{"formula": "carbon (C)", "sg": "Fd-3m", "case": "N_i center, charge +1, C2 but nearly C2v symmetry, local vibrational mode: the 2nd highest of 3, mostly of atoms other than the defect's N", "xc": "HSE06 at r²SCAN's lattice", "mode frequency (harmonic) [cm-1]": 1572}
{"formula": "gaseous GeO2", "case": "name: germanium dioxide", "xc": "ωB97M-V//ωB97X-D3(BJ)", "O 2p contribution to the orbital occupied by the extra electron at the optimized anion geometry [%]": 50, "Ge 4s contribution to the orbital occupied by the extra electron at the optimized anion geometry [%]": 26, "Ge 4p contribution to the orbital occupied by the extra electron at the optimized anion geometry [%]": 15, "excess-electron orbital weight outside the occupied free-atom shells (relaxed anion) [%]": 9, "√⟨r²⟩ of the excess-electron orbital at the anion's equilibrium structure [Å]": 1.8}